* AsSe2Tl in R3m, no. 160, on the lattice of TlAsTe2: DFT (LDA) calculated minimum direct band gap 0.869 eV
* Ge2Si2TaW in C2/m, no. 12: DFT-PBEsol average volume per atom 15 Å³ per atom
* lithium cadmium tin sulfide (Li2CdSnS4) in I-42m, no. 121: PET-OMAD-S (machine-learned potential) lowest optical phonon frequency at Γ (imaginary shown as negative) 71.54 cm^-1
* CaAg2S2 in P-3m1: DFT-r2SCAN average electron effective mass 0.20 m₀